{"compound": "Hf3Te2", "space_group": "I4/mmm", "system": "K on the Hf site (K_Hf) (13-fold site), substitution level 1/15", "method": "HSE06", "mean density of states in a window of roughly ±0.4 eV centred on EF [states/eV per atom]": 0.351}
{"compound": "TaNb4VC3", "space_group": "P3m1", "system": "Ge on the C site (Ge_C) (next to 3 Nb and 3 V), substitution level 1/12", "method": "HSE03", "mean density of states in a window of roughly ±0.4 eV centred on EF [states/eV per atom]": 0.408}
{"compound": "YTaCo4B4", "space_group": "P4/mmm", "system": "neutral Y antisite on the Co site (Y_Co), 40 atoms per supercell", "method": "r²SCAN+rVV10", "mean density of states in a window of roughly ±0.4 eV centred on EF [states/eV per atom]": 0.522}
{"compound": "eta-Fe5Si3", "system": "Nb on the Si site (Nb_Si), substitution level 1/12", "method": "PBEsol", "mean density of states in a window of roughly ±0.4 eV centred on EF [states/eV per atom]": 0.864, "spin polarization near EF [%]": -32.85, "net magnetic moment of the simulation cell (spin only) [μ_B]": 27.55, "maximum site-projected spin moment [μ_B]": 1.802}
{"compound": "Sr2Rh4CuSb3", "space_group": "P-4m2", "system": "neutral H interstitial defect (H_i), 30 atoms per supercell", "method": "PBEsol", "mean density of states in a window of roughly ±0.4 eV centred on EF [states/eV per atom]": 0.597}
{"compound": "InBi", "space_group": "I4/m", "system": "neutral H interstitial defect (H_i), 24 atoms per supercell", "method": "PBEsol", "mean density of states in a window of roughly ±0.4 eV centred on EF [states/eV per atom]": 0.479}
{"compound": "LaZnRhGe2", "space_group": "I-4m2", "method": "SG4", "mean density of states in a window of roughly ±0.4 eV centred on EF [states/eV per atom]": 0.544}
{"compound": "HfZrCoSi2", "space_group": "C2/m", "method": "mBEEF", "mean density of states in a window of roughly ±0.4 eV centred on EF [states/eV per atom]": 0.583}
{"compound": "Zr3Pd2Zn7", "space_group": "C2/m", "system": "Y on the Zr site (Y_Zr) (15-fold site), substitution level 1/9", "method": "r²SCAN+SOC", "mean density of states in a window of roughly ±0.4 eV centred on EF [states/eV per atom]": 0.735}
{"compound": "CaLaNi4In2", "space_group": "Pmm2", "system": "neutral Ni antisite on the Ca site (Ni_Ca), 32 atoms per supercell", "method": "PBEsol", "mean density of states in a window of roughly ±0.4 eV centred on EF [states/eV per atom]": 0.797}
{"compound": "Au8Ag3Ga2", "space_group": "Cmmm", "system": "neutral Ag vacancy (12-fold site), 26-atom cell", "method": "r2SCAN", "mean density of states in a window of roughly ±0.4 eV centred on EF [states/eV per atom]": 0.302}
{"compound": "Zn2Ga3Al6", "space_group": "R-3m", "system": "neutral Ga antisite on the Zn site (Ga_Zn), 44 atoms per supercell", "method": "LDA", "mean density of states in a window of roughly ±0.4 eV centred on EF [states/eV per atom]": 0.365}
{"compound": "cubic TiAl3", "system": "Bi on the Ti site (Bi_Ti), substitution level 1/8", "method": "MGGAC", "mean density of states in a window of roughly ±0.4 eV centred on EF [states/eV per atom]": 0.497}
{"compound": "SrZn3", "space_group": "C2/m", "system": "(100) surface, 6.1 Å film", "method": "HSE06", "mean density of states in a window of roughly ±0.4 eV centred on EF [states/eV per atom]": 0.515}
{"compound": "Zr2BTe", "space_group": "P63/mmc", "system": "Br on the Te site (Br_Te), 12.5% Br doping", "method": "HSE03", "mean density of states in a window of roughly ±0.4 eV centred on EF [states/eV per atom]": 0.373}
{"compound": "ScVCr2O6", "space_group": "R3", "system": "neutral Cr antisite on the Sc site (Cr_Sc), 40 atoms per supercell", "method": "PBEsol", "mean density of states in a window of roughly ±0.4 eV centred on EF [states/eV per atom]": 0.358, "spin polarization near EF [%]": -86.66, "net magnetic moment of the simulation cell (spin only) [μ_B]": 13, "maximum site-projected spin moment [μ_B]": 2.386}